First-principles data

Compound; System; Functional; Remark; Adsorption energy ΔE_ads (exothermic negative) [eV]
Rh(acac)(cod) adsorbed on Rh(211) precovered with 7.9 O per nm²; 1.78 nm² cell, acac: acetylacetonate, cod: 1,5-cyclooctadiene; rev-vdW-DF2; "this method missed its lab check on clean surfaces; the surface itself rearranges"; -1.65
HCHO adsorbed on Ru(0001) precovered with 1.9 (MeCp) per nm²; 1.59 nm² cell; optB88-vdW//rev-vdW-DF2; the same calculation in rev-vdW-DF2 missed its lab check on clean surfaces; -1.34